Computed values

We ran r²SCAN on LaNiGa (space group C2/m, #12) and found that its electronic density of states at the Fermi level N(EF) is 0.50 per eV per atom.